LuYSi2O7 in No. 5, +0.8% uniaxial strain along [001]
functional: GGA-PBE
m_e*: 0.50 m_0

ordered Hg0.5Cd0.5CO3 in No. 148
functional: revPBE
m_e*: 0.60 m_0

ZnCdSiO4 in No. 74
functional: GGA-PBEsol
m_e*: 0.28 m_0

alpha-SnCN2H5I3 in Amm2, +3% uniaxial strain along [010]
functional: DFT-LDA
m_e*: 0.09 m_0